alpha-quartz SiO2, under 5 GPa by PET-OMAD-S+D3(BJ) (machine-learned potential) → enthalpy relative to the P6222 phase -75.14 meV atom⁻¹